Computed values

gaseous MoMeF2⁺, triplet, cation of: difluoro(methyl)molybdenum
functional: B2GP-PLYP-D3(BJ)//ωB97X-D3(BJ)
remark: the singlet is spin-contaminated, so the true gap is probably about twice this
ΔE(triplet → singlet) excluding zero-point energy: 0.34 eV

gaseous MoCl3⁺, triplet, cation of: molybdenum trichloride
functional: B2GP-PLYP-D3(BJ)//ωB97X-D3(BJ)
remark: the singlet is spin-contaminated, so the true gap may differ much
ΔE(triplet → singlet) excluding zero-point energy: 0.25 eV

gaseous MoCl2(OH)⁺, triplet, cation of: dichloro(hydroxo)molybdenum
functional: ωB97M-V//ωB97X-D3(BJ)
remark: the singlet is spin-contaminated, so the true gap is probably about twice this
ΔE(triplet → singlet) excluding zero-point energy: 0.24 eV

gaseous Mo(NtBu)Br⁺, triplet, cation of: bromo(tert-butylimido)molybdenum
functional: PBE0-D3(BJ)//ωB97X-D3(BJ)
remark: the singlet is spin-contaminated, so the true gap is probably about twice this
ΔE(triplet → singlet) excluding zero-point energy: 0.36 eV

gaseous WO(NH2)⁺, triplet, cation of: amidooxotungsten
functional: PBE0-D3(BJ)//ωB97X-D3(BJ)
remark: the singlet is spin-contaminated, so the true gap may differ much; a ground state's spin is unsure
ΔE(triplet → singlet) excluding zero-point energy: 0.23 eV

gaseous IrOCl2⁻, triplet, anion of: dichlorooxoiridium
functional: B2GP-PLYP-D3(BJ)//ωB97X-D3(BJ)
remark: the singlet is spin-contaminated, so the true gap is probably about twice this
ΔE(triplet → singlet) excluding zero-point energy: 0.22 eV

gaseous Sn(dmamp)⁻, triplet, rearranged, anion of: (1-dimethylamino-2-methyl-2-propoxo)tin
functional: r²SCAN-D4//ωB97X-D3(BJ)
remark: the singlet is spin-contaminated, so the true gap is probably about twice this
ΔE(triplet → singlet) excluding zero-point energy: 0.19 eV

gaseous IrCl3(OH)⁻, triplet, anion of: trichloro(hydroxo)iridium
functional: r²SCAN-D4//ωB97X-D3(BJ)
remark: the singlet is spin-contaminated, so the true gap is probably about twice this
ΔE(triplet → singlet) excluding zero-point energy: 0.23 eV

gaseous RhCl2⁻, triplet, anion of: rhodium dichloride
functional: ωB97M-V//ωB97X-D3(BJ)
remark: the singlet is spin-contaminated, so the true gap is probably about twice this
ΔE(triplet → singlet) excluding zero-point energy: 0.41 eV

gaseous TiI3⁻, triplet, anion of: titanium triiodide
functional: B2GP-PLYP-D3(BJ)//ωB97X-D3(BJ)
remark: the singlet is spin-contaminated, so the true gap is probably about twice this
ΔE(triplet → singlet) excluding zero-point energy: 0.39 eV

gaseous NbFCl⁺, triplet, cation of: chlorofluoroniobium
functional: ωB97M-V//ωB97X-D3(BJ)
remark: the singlet is spin-contaminated, so the true gap is probably about twice this
ΔE(triplet → singlet) excluding zero-point energy: 0.34 eV

gaseous Ni(OH)⁺, triplet, cation of: hydroxonickel
functional: PBE0-D3(BJ)//ωB97X-D3(BJ)
remark: the singlet is spin-contaminated, so the true gap is probably about twice this
ΔE(triplet → singlet) excluding zero-point energy: 0.45 eV

gaseous TaCl3I⁻, triplet, anion of: trichloroiodotantalum
functional: B2GP-PLYP-D3(BJ)//ωB97X-D3(BJ)
remark: the singlet is spin-contaminated, so the true gap is probably about twice this
ΔE(triplet → singlet) excluding zero-point energy: 0.28 eV

gaseous ReBr5, name: rhenium pentabromide
functional: r²SCAN-D4//ωB97X-D3(BJ)
remark: the singlet is spin-contaminated, so the true gap is probably about twice this
ΔE(triplet → singlet) excluding zero-point energy: 0.28 eV

gaseous IrF3(OH)⁻, triplet, anion of: trifluoro(hydroxo)iridium
functional: ωB97M-V//ωB97X-D3(BJ)
remark: the singlet is spin-contaminated, so the true gap is probably about twice this
ΔE(triplet → singlet) excluding zero-point energy: 0.35 eV

gaseous RhOF2⁻, triplet, anion of: difluorooxorhodium
functional: PBE0-D3(BJ)//ωB97X-D3(BJ)
remark: the singlet is spin-contaminated, so the true gap is probably about twice this
ΔE(triplet → singlet) excluding zero-point energy: 0.26 eV

gaseous PtI3⁺, triplet, rearranged, cation of: platinum triiodide
functional: ωB97M-V//ωB97X-D3(BJ)
remark: the singlet is spin-contaminated, so the true gap is probably about twice this; a ground state's spin is unsure
ΔE(triplet → singlet) excluding zero-point energy: 0.03 eV

gaseous TiCp2, name: bis(cyclopentadienyl)titanium
functional: PBE0-D3(BJ)//ωB97X-D3(BJ)
remark: the singlet is spin-contaminated, so the true gap is probably about twice this
ΔE(triplet → singlet) excluding zero-point energy: 0.26 eV

gaseous ZrCpCl, name: chloro(cyclopentadienyl)zirconium
functional: ωB97M-V//ωB97X-D3(BJ)
remark: the singlet is spin-contaminated, so the true gap is probably about twice this
ΔE(triplet → singlet) excluding zero-point energy: 0.10 eV

gaseous Ti(NH2)⁺, triplet, cation of: amidotitanium
functional: B2GP-PLYP-D3(BJ)//ωB97X-D3(BJ)
remark: the singlet is spin-contaminated, so the true gap is probably about twice this
ΔE(triplet → singlet) excluding zero-point energy: 0.47 eV

gaseous OsH3⁺, triplet, cation of: osmium trihydride
functional: r²SCAN-D4//ωB97X-D3(BJ)
remark: the singlet is spin-contaminated, so the true gap is probably about twice this
ΔE(triplet → singlet) excluding zero-point energy: 0.30 eV

gaseous Si(CF3)⁻, triplet, anion of: (trifluoromethyl)silicon
functional: ωB97M-V//ωB97X-D3(BJ)
remark: the singlet is spin-contaminated, so the true gap is probably about twice this
ΔE(triplet → singlet) excluding zero-point energy: 0.28 eV

gaseous SbBr2⁻, triplet, anion of: antimony dibromide
functional: B2GP-PLYP-D3(BJ)//ωB97X-D3(BJ)
remark: a ground state's spin is unsure
ΔE(triplet → singlet) excluding zero-point energy: 0.03 eV

gaseous TiCp(NMe2), name: (cyclopentadienyl)(dimethylamido)titanium
functional: r²SCAN-D4//ωB97X-D3(BJ)
remark: the singlet is spin-contaminated, so the true gap is probably about twice this
ΔE(triplet → singlet) excluding zero-point energy: 0.34 eV